Calculated properties

RbAgInF6 in C2 by GGA-PBEsol -> formation energy -2.1 eV/atom
rhombohedral Zr2GaP in R-3m, No. 166 by LDA (remark: doubtful: it includes the strain energy of another functional's geometry) -> formation energy -1.0 eV/atom
YPt5Al2 in I4/mmm by HSE -> formation energy -1.3 eV/atom
CaScSe2 in P4/mmm by r²SCAN -> formation energy -2.0 eV/atom
monoclinic CdMg2S2O in Cm, No. 8 by HSE (remark: doubtful: it includes the strain energy of another functional's geometry) -> formation energy -1.5 eV/atom
rhombohedral Sc3YO6 in R-3, No. 148 by LDA (remark: doubtful: it includes the strain energy of another functional's geometry) -> formation energy -3.8 eV/atom
cubic ScIr2Pb in Fm-3m, No. 225 by GGA-PBEsol -> formation energy -0.2 eV/atom
trigonal SnSi2Ge3 in P3m1, No. 156 by MS0 -> formation energy 0.1 eV/atom
cubic Hf3RuCN3 in Pm-3m, No. 221 by MACE-MPA-0 (machine-learned potential) -> formation energy -1.2 eV/atom
La2Ag3Si in Pmm2 by r²SCAN (remark: doubtful: it relaxed to a cell whose proportions differ from the given one's by over 8%) -> formation energy -0.4 eV/atom
tetragonal BaIn2Se4 in I422, No. 97 by r²SCAN+SOC -> formation energy -1.2 eV/atom
Ba2AlSi3 in Imm2 by PET-OMat-S (machine-learned potential) -> formation energy -0.3 eV/atom
TaPd2Cu in I4/mmm by r²SCAN+SOC -> formation energy -0.3 eV/atom
tetragonal TaZn6Al in P4/mmm, No. 123 by HSE -> formation energy 0.0 eV/atom
Hg6S2Te3Se in P1 by PET-MAD-S 1.6 (machine-learned potential) -> formation energy -0.2 eV/atom
tetragonal Ca2SiTe4 in I-42m, No. 121 by PET-MAD-S 1.6 (machine-learned potential) -> formation energy -0.9 eV/atom
monoclinic Al3BNP3 in Cm, No. 8 by SOGGA -> formation energy -0.4 eV/atom
Pd2P in Fm-3m by PET-OMat-S (machine-learned potential) -> formation energy -0.4 eV/atom
rhombohedral LaSc3O6 in R3, No. 146 by r²SCAN+rVV10 -> formation energy -3.8 eV/atom
orthorhombic ScZnGaGe in Pmmm, No. 47 by SCAN (remark: doubtful: it includes the strain energy of another functional's geometry) -> formation energy -0.5 eV/atom
Cu2MnSnOSe3 in Cm by GGA-PBEsol -> formation energy -0.4 eV/atom
orthorhombic ordered Hg0.5Zn0.5Te in Pmc2_1, No. 26 by LDA -> formation energy -0.2 eV/atom
hexagonal ZrPd2Mg in P6_3/mmc, No. 194 by HSE -> formation energy -0.8 eV/atom
tetragonal CdCN2 in I-4m2, No. 119 by GGA-PBEsol -> formation energy 0.1 eV/atom